DFT results

GGA-PBEsol predicts that a (100)-oriented surface of NiRhNb [Amm2, no. 38] (9.6 Å thick) has a work function of 4.52 eV. r²SCAN gives a (101)-oriented surface of CuFe₂Zr₃ [P4/mmm, no. 123] (8.9 Å thick) a theoretical band gap of 0.00 eV. r²SCAN gives a Cu atom occupying a Ni lattice site (site 2 of 2) in NiCoFeB₃ [Cm, no. 8] (1 out of 6) (remark: doubtful: the cells may be in different spin or electronic states, so their differences needn't come from the stated change) a spin polarisation near the Fermi level of -7.05 %, a net spin moment of the cell of 9.634 μB and a largest spin moment on one atom of 1.699 μB. HSE gives In₂Cu₂Sr₂Se₃S₃ [Cm, no. 8] (remark: doubtful: it includes the strain energy of another functional's geometry) an energy of mixing from SrCuInS3 and SrCuInSe3 in the Cmcm structure of 4.698 meV/atom. GGA-PBEsol predicts that Nb substituting for Ta in Ta4WRu3 [I4/mmm] (1 in 16) has a substitution energy of 0.21 eV. HSE predicts that a Mn atom occupying a Ge lattice site in scheelite-type HfGeO₄ (1 out of 4) has a lattice constant a of 4.859 Å, a lattice constant c of 10.45 Å, a mean distance from the doped site to its 4 nearest neighbours of 1.812 Å and a change in volume per atom of -0.352 %. r²SCAN gives a (11-20)-oriented surface of NiAs-type MgTe (10.5 Å thick) a surface energy of 0.47 J/m2. GGA-PBEsol gives Mo₄AsP₃ [Pm, no. 6] an energy of formation of -0.57 eV/atom. GGA-PBEsol predicts that a (100)-oriented surface of Sn₂PtPd₂ [Cmc2₁, no. 36] (4.3 Å thick) has a theoretical band gap of 0.00 eV. r²SCAN gives a neutral In monovacancy (next to 1 In and 3 Te) in GaInSTe [Pm, no. 6] (32-atom simulation cell, with respect to the elemental phases) (remark: doubtful: it includes the strain energy of another functional's geometry) a defect formation energy of 2.51 eV. r2SCAN+SOC predicts that the (110) surface of NbW4 [C2/m] (12.7 Å film) has a work function of 4.49 eV. N12 gives a neutral Ga-on-Pt antisite (site 1 of 3) in Ca2Pt4Zn3Ga [P-4m2] (30-atom cell) a density of states within about 0.4 eV of the Fermi level of 0.386 states/eV per atom.